Simulation summary

Task: estimate the PET-OMat-S (machine-learned potential) result for Co3FeSc4(1 0 0) surface in I4/mmm, no. 139 (8.7 Å thick layer).
Answer: surface energy 1.56 J/m²

Task: estimate the r2SCAN meta-GGA result for AgAuZr2(1 0 0) surface in I4/mmm, no. 139 (8.5 Å thick layer).
Answer: surface energy 1.51 J/m²

Task: estimate the GGA-PBEsol result for Ti3V(0 0 1) surface in Cmcm, no. 63 (8.5 Å thick layer).
Answer: surface energy 1.98 J/m²

Q: What does r²SCAN+SOC give for BBaF5(1 0 0) surface in Pmn21, no. 31 (12.4 Å thick layer) (remark: doubtful: it includes the strain energy of another functional's geometry)?
A: The surface energy is 0.41 J/m².

Task: estimate the r2SCAN meta-GGA result for Ba2In6Sn(11-20) surface in P-3m1, no. 164 (13.5 Å thick layer).
Answer: surface energy 0.51 J/m²

Q: What does HSE06 hybrid DFT give for Ag2Cu3Pt(1 1 0) surface in Pmmm, no. 47 (8.8 Å thick layer) (remark: doubtful: it includes the strain energy of another functional's geometry)?
A: The surface energy is 1.02 J/m².

Task: estimate the GGA-PBEsol result for Au2PbY2(1 0 0) surface in P42/mnm, no. 136 (11.9 Å thick layer).
Answer: surface energy 1.28 J/m²

Task: estimate the r²SCAN+rVV10 result for MoTa6(10-10) surface in R-3, no. 148 (10.5 Å thick layer).
Answer: surface energy 3.18 J/m²